- C3 Nb1 Ta2 (010) surface in Immm, 9.0 Å thick film: PET-OMat-S (machine-learned potential) surface energy 1.2 J/m2